## interstitial O at the Σ5 (310)[001] symmetric tilt grain boundary in bcc Mo, one O atom per 0.31 nm² of boundary, pulled along its normal at 0 K with the lateral lattice held, 52-site bicrystal 5.2 Å across at its narrowest with boundaries 13 Å apart, strain counted from the clean bicrystal's length
r2SCAN results
remark: a rearranged structure's, as it gave way in part first, so it may depend much on the loading steps
distance between the Mo-O neighbours that the load stretches most (at the highest stress): 3.67 Å
radius of the largest empty sphere at the stress maximum, to the nearest atomic centre: 2.3 Å
peak sideways sliding between neighbouring atoms at σ_max: 1.0 Å